Pd2RhFe [No. 123], lattice parameters set to FeRhNi2 values / PBEsol+DMFT / largest long-lived d-shell local moment in the paramagnetic state: 2.522 μ_B / maximum instantaneous local moment of a d shell: 2.768 μ_B
Sn2NiSrGe [No. 107] / PBEsol+DMFT / largest long-lived d-shell local moment in the paramagnetic state: 0.042 μ_B / maximum instantaneous local moment of a d shell: 0.943 μ_B / quasiparticle mass enhancement: 1.069
Zn4Pt5Co [No. 123], ε_biax = -0.5% in the (001) plane / PBEsol+DMFT / largest long-lived d-shell local moment in the paramagnetic state: 1.787 μ_B / maximum instantaneous local moment of a d shell: 1.948 μ_B
CoRu4V5 [No. 123] / PBEsol+DMFT / largest long-lived d-shell local moment in the paramagnetic state: 0.860 μ_B / maximum instantaneous local moment of a d shell: 1.929 μ_B / quasiparticle mass enhancement: 1.748
Ag3CrTe4 [No. 46] / PBEsol+DMFT / largest long-lived d-shell local moment in the paramagnetic state: 3.634 μ_B / maximum instantaneous local moment of a d shell: 3.860 μ_B
AsNi2GaO6 [No. 146] / PBEsol+DMFT / largest long-lived d-shell local moment in the paramagnetic state: 1.876 μ_B / maximum instantaneous local moment of a d shell: 1.912 μ_B
FeCo2Rh [I4/mmm] / PBEsol+DMFT / largest long-lived d-shell local moment in the paramagnetic state: 1.992 μ_B / maximum instantaneous local moment of a d shell: 2.481 μ_B
Mn7S2Te5 [R3m], on the lattice of Zn7S2Te5 / PBEsol+DMFT / largest long-lived d-shell local moment in the paramagnetic state: 4.775 μ_B / maximum instantaneous local moment of a d shell: 4.799 μ_B
Fe5Ge2 [No. 72], under biaxial strain of +2% in the (001) plane, other dimensions fixed / PBEsol+DMFT / largest long-lived d-shell local moment in the paramagnetic state: 2.140 μ_B / maximum instantaneous local moment of a d shell: 2.496 μ_B
Nb2VSe4Te2 [P3m1] / PBEsol+DMFT / largest long-lived d-shell local moment in the paramagnetic state: 0.766 μ_B / maximum instantaneous local moment of a d shell: 1.998 μ_B / quasiparticle mass enhancement: 1.458
CuAgS2 [No. 14] / PBEsol+DMFT / largest long-lived d-shell local moment in the paramagnetic state: 0.009 μ_B / maximum instantaneous local moment of a d shell: 0.322 μ_B / quasiparticle mass enhancement: 1.001
L12 TiCo3 [Pm-3m] / PBEsol+DMFT / largest long-lived d-shell local moment in the paramagnetic state: 0.330 μ_B / maximum instantaneous local moment of a d shell: 1.617 μ_B / quasiparticle mass enhancement: 1.629
WMnPb2O6 [No. 14] / PBEsol+DMFT (remark: not the ground state) / largest long-lived d-shell local moment in the paramagnetic state: 4.783 μ_B / maximum instantaneous local moment of a d shell: 4.805 μ_B
Ti4Nb4Mo4CoCu3 [P-43m] / PBEsol+DMFT / largest long-lived d-shell local moment in the paramagnetic state: 0.649 μ_B / maximum instantaneous local moment of a d shell: 1.754 μ_B / quasiparticle mass enhancement: 1.280
3R-MoSe2 / PBEsol+DMFT / largest long-lived d-shell local moment in the paramagnetic state: 0.000 μ_B / maximum instantaneous local moment of a d shell: 1.750 μ_B
Ru2Fe2Ti2ZrHf [No. 115] / PBEsol+DMFT / largest long-lived d-shell local moment in the paramagnetic state: 0.182 μ_B / maximum instantaneous local moment of a d shell: 1.697 μ_B / quasiparticle mass enhancement: 1.277